Calculations on In-site Mo in rhombohedral InGaO$_{3}$ in R32 (1 in 8) with DFT (PBEsol) yield a substitution energy of 0.91 eV.
With DFT (PBEsol), we obtain for Si substituting for Al in AlTaO4 in Cmmm (1 in 4) a substitution energy of 1.37 eV.
Calculations on Hf-site W (site 1 of 3) in orthorhombic Hf$_{3}$P$_{2}$ in Pnma (1 in 24) with DFT (PBE) (remark: doubtful: it includes the strain energy of another functional's geometry) yield a substitution energy of 2.08 eV.
With DFT (r2SCAN), we obtain for Sn-site Ga in trigonal SnSi$_{3}$C$_{2}$Ge$_{2}$ in P3m1 (1 in 4) a substitution energy of -1.01 eV.
Calculations on Al-site Zn (site 2 of 2) in rhombohedral GaAlO$_{3}$ in R3 (1 in 8) with DFT-LDA (remark: doubtful: it includes the strain energy of another functional's geometry) yield a substitution energy of 5.96 eV.
Calculations on N-site O (site 1 of 6) in trigonal InGa$_{5}$N$_{6}$ in P3m1 (1 in 18) with DFT (r2SCAN) yield a substitution energy of -0.91 eV.
Calculations on Al-site In in tetragonal MgAl$_{2}$ in I4$_{1}$/amd (under +1.5% of biaxial strain in the (001) plane, 1 in 16) with WC (remark: doubtful: it includes the strain energy of another functional's geometry) yield a substitution energy of 0.29 eV.
With PBEsol+D3, we obtain for Sn substituting for Al in Ga3AlAs4 in I222 (under +0.5% of biaxial strain in the (100) plane, 1 in 4) (remark: doubtful: it includes the strain energy of another functional's geometry) a substitution energy of 1.49 eV.
With DFT (r2SCAN), we obtain for Se-site Br (site 1 of 3) in trigonal Mo$_{2}$Se$_{3}$Te in P3m1 (under -3% of biaxial strain in the (0001) plane, 1 in 12) (remark: doubtful: it includes the strain energy of another functional's geometry) a substitution energy of 1.20 eV.
With DFT (PBEsol), we obtain for N-site Si (site 6 of 6) in trigonal InAl$_{5}$N$_{6}$ in P3m1 (1 in 24) a substitution energy of 5.44 eV.
Calculations on Al-site Hg (4-fold site) in olivine-type MgAl$_{2}$S$_{4}$ (1 in 8) with DFT (PBE) (remark: doubtful: it includes the strain energy of another functional's geometry) yield a substitution energy of 3.81 eV.
Calculations on Ti-site Pb in rock-salt TiN (1 in 16) with DFT (PBE) yield a substitution energy of 8.96 eV.